Simulation summary

[WC] intermetallic InAl2 in P-3m1, (0001) plane strained biaxially by -2%: density of states within about 0.2 eV of the Fermi level = 0.412 states/eV per atom, mean Fermi velocity = 12.80 10⁵ m/s, mean in-plane stress, positive in tension = -2.881 GPa
[vdW-DF-cx] ordered AlP0.2As0.8 in R-3m, under uniaxial strain of +3.6% in the [0001] direction, other dimensions fixed: density of states within about 0.2 eV of the Fermi level = 0.353 states/eV per atom